Computed values

| compound | space group | case | theory | remark | result |
|---|---|---|---|---|---|
| Zr2SnPbO6 | P4/mmm | - | PBEsol | - | lowest zone-center optical phonon frequency (negative if imaginary) -167.9 cm-1 |
| Al2Cu | P-3m1 | +1.5% uniaxial strain along [1-100], other dimensions held | PBEsol | without LO-TO splitting | top zone-centre optical mode 340 cm-1 |
| Ag2Li | P-3m1 | - | PBEsol+D3(BJ) | doubtful: it includes the strain energy of another functional's geometry | ΔH_f -0.10 eV atom⁻¹ |
| InPt2Sb | Pmn21 | - | PET-OMAD-S (machine-learned potential) | - | ΔH_f -0.42 eV atom⁻¹ |